Calculated properties

r2SCAN run on diamond cubic Si, B–vacancy pair (B(Si)–V(Si)), charge 0, Cs symmetry, local vibrational mode: the highest of 2 finished: harmonic wavenumber ν̃ = 695 1/cm, harmonic wavenumber for a supercell of 64 lattice sites with single-k-point sampling = 687 1/cm, harmonic vibrational frequency with the defect's ¹¹B replaced by ¹⁰B = 722 1/cm